Calculated properties

Al₆P₄SbAs [Cm]; PBEsol+D3(BJ) (remark: doubtful); directional harmonic mean hole mass ⟨1/m_h*⟩⁻¹ 0.459 m0
Pb2Zr2N3I3 [Pmm2]; r2SCAN meta-GGA; D(E) averaged from about 0.2 eV below to about 0.2 eV above E_F 0.376 states/eV per atom